First-principles data

Formula & System & Method & Remark & ¹⁷O NMR quadrupolar coupling parameter C_Q [MHz] & η$_{Q}$ \\
\hline
amorphous In-Zn mixed oxide with a molar In-to-Zn ratio of 5:1 & O atom (bonded to 4 In; 3.84 Å from the defect) at an O vacancy holding one H (charge +1; as H on metal; the missing O was bonded to 4 In; nearest metals In at 2.2 Å, In at 2.3 Å, In at 2.5 Å, In at 2.7 Å and Zn at 2.9 Å) & r²SCAN & such values missed their lab check; a learned potential made the glass & 2.30 & 0.55 \\